With r²SCAN+U, we obtain for Co2 Na1 O4 (space group C2/m, no. 12) a largest atomic moment of 1.04 μB, a magnetisation of 0.00 T and a lead of parallel spins over the best other order of -20 meV per magnetic atom. Experimentally, Na0.5CoO2 (alloy, Pmmn) has an ordered moment of 0.34 μB (for Co, Co1 site (larger moment), low temperature, neutron diffraction). With PBE, we obtain for Ce2 N11 Ti7 (space group C2/m, no. 12) a magnetic moment of 0.00 μB/atom. With r2SCAN, we obtain for As1 P2 Y4 (space group R-3m, no. 166) a density of 4.54 g/cm³, a cohesive energy of 5.29 eV/atom and a states at Fermi level of 0.32 per eV per atom. With PBE, we obtain for La1 Mg1 Ni1 (space group Pnma, no. 62) a density of 5.48 g/cm³, an energy above competing phases of 22 meV/atom, a cohesive energy of 3.76 eV/atom and a states at Fermi level of 0.78 per eV per atom. With DD-r²SCANH with spin-orbit coupling, we obtain for paraelectric barium aluminate a theoretical band gap of 7.42 eV. In the lab, BaAl2O4 (P63) shows a band gap of 5.8 eV (approximate). With r²SCAN+U, we obtain for Fe4 O6 Y1 (space group R-3m, no. 166) a volume of 14.6 Å³/atom. Calculations on H6 Mg1 O6 Sn1 (space group P1, no. 1) with PBEsol yield a magnetic moment of 0.00 μB/atom. With r2SCAN, we obtain for TaFeSi (space group Pnma) a magnetic moment of 0.00 μB/atom. With HSE06+D3, we obtain for CrGa (space group Fd-3m) a largest atomic moment of 3.62 μB, a magnetisation of 0.00 T and a lead of parallel spins over the best other order of -514 meV per magnetic atom. With r²SCAN+rVV10, we obtain for Cu3 S4 V1 (space group I-42m, no. 121) a magnetic moment of 0.00 μB/atom. With HSE06, we obtain for PbMg(CO3)2 (space group R-3) a theoretical least direct gap of 5.95 eV. With HSE06, we obtain for Ca4 La1 Sb1 Te4 (space group Cmcm, no. 63) a theoretical band gap of 0.95 eV.